DFT (PBEsol) run on tetragonal Ca₃AsClBr₂ in P4/mmm, no. 123, As-site Ge (Ge_As), 1 out of 4 (remark: doubtful: the moment doesn't fit the electron count, so bands are partly filled on this k-mesh) finished: net spin magnetization integrated over the cell = 0.778 Bohr magnetons, maximum local spin moment = 0.282 Bohr magnetons
r²SCAN+D4 run on InGa3N4 in Pmm2, C substituting for N (next to 2 Ga and 2 In), 1 in 16 finished: net spin magnetization integrated over the cell = 1 Bohr magnetons, maximum local spin moment = 0.409 Bohr magnetons
LDA+U run on tetragonal ordered Sr₀.₅Ca₀.₅CuF₄ in I4̄, no. 82, Cu-site In (In_Cu) (site 2 of 2), 1 out of 8 finished: net spin magnetization integrated over the cell = 6 Bohr magnetons, maximum local spin moment = 0.771 Bohr magnetons
WC run on rutile-type ZrO2 in P42/mnm, F substituting for O, 12.5% F (remark: doubtful: the moment doesn't fit the electron count, so bands are partly filled on this k-mesh) finished: net spin magnetization integrated over the cell = 0.871 Bohr magnetons, maximum local spin moment = 0.292 Bohr magnetons
HSE06 hybrid DFT run on tetragonal ZnMn₆GeN₂ in P4/mmm, no. 123, Zn-site Mg (Mg_Zn), 1 out of 4 finished: net spin magnetization integrated over the cell = 88.27 Bohr magnetons, maximum local spin moment = 3.564 Bohr magnetons
r2SCAN meta-GGA run on AlB2N3 in Pm, C substituting for N (site 4 of 6), 1 in 36 finished: net spin magnetization integrated over the cell = 1 Bohr magnetons, maximum local spin moment = 0.382 Bohr magnetons
DFT (PBEsol) run on monoclinic Pb₄Mg₃S₃Se₄ in Cm, no. 8, Se-site Sb (Sb_Se) (site 4 of 4), 1 out of 12 (remark: doubtful: the moment doesn't fit the electron count, so bands are partly filled on this k-mesh) finished: net spin magnetization integrated over the cell = 0.554 Bohr magnetons, maximum local spin moment = 0.113 Bohr magnetons
DFT-LDA run on chalcopyrite cadmium silicon phosphide, Cd-site Na (Na_Cd), 1 out of 8 (remark: doubtful: the moment doesn't fit the electron count, so bands are partly filled on this k-mesh) finished: net spin magnetization integrated over the cell = 0.655 Bohr magnetons, maximum local spin moment = 0.055 Bohr magnetons
DFT (PBEsol) run on monoclinic CrK₂OF₅ in C2/c, no. 15, neutral He interstitial defect (Heᵢ), 36-atom host supercell finished: net spin magnetization integrated over the cell = 4 Bohr magnetons, maximum local spin moment = 0.836 Bohr magnetons
r2SCAN meta-GGA run on cubic Ba₃GeO₅ in P4̄3m, no. 215, Ge-site In (In_Ge), 1 out of 4 finished: net spin magnetization integrated over the cell = 1 Bohr magnetons, maximum local spin moment = 0.251 Bohr magnetons
r²SCAN+rVV10 run on double perovskite WMnCa₂O₆, neutral vacant O site (Va_O) (next to 1 Ca, 1 Mn and 1 W), 40-atom host supercell (remark: not the ground state; doubtful: the cells may be in different spin or electronic states, so their differences needn't come from the stated change) finished: net spin magnetization integrated over the cell = 20 Bohr magnetons
HSE06 hybrid DFT run on monoclinic SnCu₄Mn in Cm, no. 8, neutral vacant Sn site (Va_Sn), 36-atom host supercell finished: net spin magnetization integrated over the cell = 0.601 Bohr magnetons, maximum local spin moment = 4.520 Bohr magnetons